{"formula": "SnIn4Pd3Ba2", "sg": "P-4m2", "xc": "DFT-r2SCAN", "energy of formation [eV per atom]": -0.6}
{"formula": "CsLiAgCl3", "sg": "Cmcm", "xc": "r²SCAN+rVV10", "energy of formation [eV per atom]": -1.7}
{"formula": "CdRb2SiTe4", "sg": "I-42m", "xc": "r²SCAN+rVV10", "energy of formation [eV per atom]": -0.8}
{"formula": "AgTlSbBr6", "sg": "P-31c", "xc": "r²SCAN+rVV10", "energy of formation [eV per atom]": -0.6}